Calculated properties

Within RPBE, the Σ9 (221) symmetric tilt grain boundary about the [1-10] axis in CsCl-type NiAl with P in place of Ni (solute coverage 1.35 atoms/nm²) (remark: not checked against measurements; a lower structure may exist) is found to have an E_seg (best site, relative to the matching site in bulk NiAl, negative if bound) of -1.46 eV.